Computed values

Crystal, Space group, Case, Method, Remark, Result
BiSb₃Se₂Te₂S₂, -, 2D sheet, PBE, -, IP 5.1 eV
orthorhombic CoNiCu(010) slab, Imm2, film 9.0 angstroms in thickness, r2SCAN, -, total magnetic moment per atom 0.9 μ_B/atom
trigonal MoSTe, P3m1, "2D sheet, 1 ML", PBE+D3(BJ), -, theoretical band-gap energy 1.2 eV
A15 Nb3Sn, Pm-3n, "Bi substituting for Sn, 1 in 8", r2SCAN+rVV10, -, energy of substitution 0.7 eV
CoAuSi2, Pmn21, "(100) surface, 7.0 Å film", PBEsol, -, ⟨dNN⟩ 2.270 Å; distance between the top and bottom atomic planes of the slab 5.793 Å; minimum distance between any two atoms 2.185 Å
tetragonal ordered Ca₀.₅Sr₀.₅O₂, I422, -, PBEsol, -, a 4.851 Å; c lattice constant 6.307 Å; crystallographic density Dx 4.290 g cm⁻³; ⟨dNN⟩ 1.832 Å; minimum distance between any two atoms 1.486 Å
α-quartz beryllium fluoride(0001) slab, -, film 8.7 angstroms in thickness, r2SCAN, -, theoretical band-gap energy 8.0 eV
rhombohedral YAlO₃ (yttrium orthoaluminate), R3̄c, "(112̄0) facet, film 5.3 angstroms in thickness", r2SCAN, -, conduction band minimum below the vacuum level 2.0 eV
CoWP, Pnma, "Hf substituting for W, 1 in 8", r2SCAN, -, density of electronic states g(E) within roughly 0.4 eV on either side of the Fermi level 0.579 states/eV per atom
trigonal Ga₅AlAs₆, P3m1, "neutral Al vacancy, 48-atom cell, chemical potentials of the pure elements", PBEsol, -, defect formation enthalpy ΔHf 3.5 eV
ordered Al₀.₅Ga₀.₅Te, -, "Pb-for-Ga substitution in a sheet, 20% Pb-doped", r2SCAN+rVV10, doubtful, IP 4.6 eV
monoclinic Ag₂CdSn, P2₁/m, -, PET-MAD-S 1.6 (machine-learned potential), -, lowest zone-center optical phonon frequency (negative if imaginary) 41.26 cm^-1
monoclinic ordered Sn₀.₅Ge₀.₅S₀.₅Te₀.₅(010) slab, Cm, film 6.3 angstroms in thickness, HSE06@PBE, -, conduction band minimum below the vacuum level 4.0 eV
Ruddlesden-Popper barium orthostannate(001) slab, I4/mmm, film 6.6 angstroms in thickness, RPBE, -, IP 2.9 eV
rhombohedral ordered Sc₀.₅Al₀.₅N(101̄0) slab, R3̄m, film 3.5 angstroms in thickness, PBE, -, conduction band minimum below the vacuum level 2.4 eV
trigonal Al₄N₃P(112̄0) slab, P3m1, film 6.5 angstroms in thickness, LDA, -, conduction band minimum below the vacuum level 3.5 eV
hexagonal WSiC₂, P6₃mc, "Ga-for-Si substitution, 1-in-8 replacement", PBEsol, -, energy of substitution 1.2 eV
orthorhombic PdNiSi₂(100) slab, Pmn2₁, film 6.8 angstroms in thickness, PBEsol, -, electron work function 4.7 eV
Al2O3, R-3, "(11-20) surface, 9.6 Å film", PBEsol, -, ⟨dNN⟩ 1.815 Å; distance between the top and bottom atomic planes of the slab 9.096 Å; minimum distance between any two atoms 1.710 Å
GaAlPAs, Pmm2, "neutral As-on-Al antisite (site 3 of 3), 24-atom cell, from the pure elements", vdW-DF-cx, doubtful: it includes the strain energy of another functional's geometry, defect formation enthalpy ΔHf 2.7 eV
rhombohedral ordered Mg₀.₂Cd₀.₄Zn₀.₄S, R3m, "P-for-S substitution (site 2 of 5), 1-in-20 replacement", SevenNet-l3i5 (machine-learned potential), -, energy of substitution 2.4 eV
hexagonal Ca₄Sb₂Se, P6̄m2, "Sn-for-Sb substitution, 25% Sn-doped", PBEsol, -, net magnetic moment of the simulation cell (spin only) 1 μ_B; highest spin magnetic moment among all atomic sites 0.123 μ_B
IrGe, -, "(001) film, about 9 Å thick, with Pb for the outermost Ge", rSCAN, -, theoretical band-gap energy 0.0 eV
orthorhombic NbW(100) slab, Cmmm, film 6.4 angstroms in thickness, PW91, doubtful: it includes the strain energy of another functional's geometry, specific surface energy 3.4 J m⁻²